Calculated properties

1. platinum nickel silicide (PtNiSi2) in Pmn21: PBEsol volume 13 A^3/atom